[ωB97M-V/SMD//B3LYP-D4 with no outer waters] the aqueous equilibrium [Bi(H2O)8]³⁺ + C6H5O7³⁻ ⇌ [Bi(C6H5O7)(H2O)4] + 4 H2O, ligand, in any protonation state: citrate (remark: this method missed its lab check; the method's mean absolute error on like measurements is 8.1 log units): lg K for complex formation at 25 °C = 32.4, standard reaction Gibbs energy at 25 °C = -184.8 kJ/mol